Computed values

Calculations on Co2 Fe1 Ni1 Si8 (No. 123) (P = 4 GPa) with PBE yield a density of states within about 0.4 eV of the Fermi level of 0.365 states/eV per atom. Calculations on Hf1 Mo2 N3 (No. 12) (uniaxial strain ε = +1.6% along [010]) with r2SCAN yield a density of states within about 0.4 eV of the Fermi level of 0.342 states/eV per atom, an energy relative to the unstrained cell of 3.458 meV/atom and a uniaxial stress, positive in tension of 6.384 GPa. With SCAN, we obtain for Mo1 N2 Ti1 (No. 156) (-3% (10$\bar{1}$0) biaxial strain) a density of states within about 0.4 eV of the Fermi level of 0.391 states/eV per atom. Calculations on VMo2NbO8 (Pmmm) (at 3 GPa) with r2SCAN (remark: doubtful) yield a density of states within about 0.4 eV of the Fermi level of 0.577 states/eV per atom. Calculations on Mo2 Nb1 S8 Ta1 (No. 187) (P = 4 GPa) with PBE+D3(BJ) (remark: doubtful) yield a density of states within about 0.4 eV of the Fermi level of 0.348 states/eV per atom. Calculations on Co3 Ni1 Si4 (No. 4) (+1.5% (100) biaxial strain) with PBE+rVV10L (remark: doubtful: the average over energy may be far from the value at the Fermi level itself, and can even change the other way) yield a density of states within about 0.4 eV of the Fermi level of 0.380 states/eV per atom. With r2SCAN+D3(BJ), we obtain for C3 Ge4 Si5 (No. 156) (P = 4 GPa) (remark: doubtful) a density of states within about 0.4 eV of the Fermi level of 0.126 states/eV per atom. With PBE, we obtain for S1 Te1 W1 (No. 156) a density of states within about 0.4 eV of the Fermi level of 0.422 states/eV per atom.